DFT results

With r2SCAN, we obtain for cleavage fracture on a (111) plane decorated with Ti_Al substitutional defects in aluminium [Fm-3m] (Γ_Ti = 3.63 nm⁻² (1 per 4 primitive 2D cells), cell charge q = 0, cleavage between atomic planes spaced by 2.30 Å, pre-cleavage state with Ti in the host) (remark: estimated from the stress that remains) a length increase ΔL perpendicular to the sheet of 0.09 Å.